r2SCAN run on VTaO₄ (vanadium tantalum oxide) (space group P2₁/c), (001) surface plane, slab thickness = 7.5 Å finished: surface energy = 1.58 J/m2
r²SCAN+SOC run on TiSn₂S₂Se₄ (space group C2/m), ultrathin sheet, 2 ML finished: electron affinity = 5.73 eV
r²SCAN+rVV10 run on Ba3CrO5 (space group I4/mcm), neutral Cr vacancy, 36-atom cell finished: net spin moment of the cell = 2 μB, largest spin moment on one atom = 0.828 μB
r²SCAN+SOC run on RaCd₂P₂ (radium cadmium phosphide) (space group P-3m1), (11-20) surface plane, slab thickness = 4.4 Å finished: ionization energy = 3.91 eV
PBEsol run on Ta₂Ru₅Al₃ intermetallic (space group P-1), Si_Al (site 1 of 2), 1/9 substitution finished: density of states within about 0.4 eV of the Fermi level = 0.335 states/eV per atom
AM05 run on Hf₃Rh₂In₃ intermetallic (space group P31m), Hf_Rh⁰, 48-atom host supercell, chemical potentials taken from the elemental phases (remark: doubtful: it includes the strain energy of another functional's geometry) finished: formation energy = 3.19 eV
HSE06 run on Sc4FeGa3 (space group P4/mmm) finished: density of states within about 0.4 eV of the Fermi level = 0.252 states/eV per atom
MS2 run on MgScAlO₄ (magnesium scandium aluminum oxide) (space group Imma), Fᵢ⁰, 28-atom host supercell, chemical potentials taken from the elemental phases (remark: doubtful: it includes the strain energy of another functional's geometry) finished: formation energy = 0.99 eV
r²SCAN+rVV10 run on SiBi₄Te₇ (space group P-3m1), Pb_Bi (site 2 of 2), with 25% lead finished: lattice constant a = 4.309 Å, lattice constant c = 24.18 Å, mean distance from the doped site to its 6 nearest neighbours = 3.190 Å, change in volume per atom = -2.082 %
HSE06 run on Mg₂La₃Ag intermetallic (space group P4/mmm), (110) surface plane, slab thickness = 11.0 Å finished: work function = 3.02 eV
r2SCAN run on SrAl₂Ge₂O₈ (space group P-3) finished: mean electron effective mass = 0.44 m_e
r²SCAN+D3(BJ) run on TaSn2S4Se2 (space group C2/m) finished: volume = 23.5 Å³/atom
r2SCAN run on Hf₂PtNiSi₂ (hafnium platinum nickel silicide) (space group R3m) (remark: doubtful) finished: mean electron effective mass = 1.11 m_e
PBEsol run on Mn₂Fe₂PtNi intermetallic (space group Amm2) (remark: doubtful) finished: volume = 11.5 Å³/atom
LDA run on half-Heusler ScNiBi (110) surface (space group F-43m), slab thickness = 4.4 Å finished: electron affinity = 3.68 eV
mTASK run on BaAg₃Sn intermetallic (space group I4mm), (100) surface plane, slab thickness = 9.9 Å finished: density of states within about 0.2 eV of the Fermi level = 0.470 states/eV per atom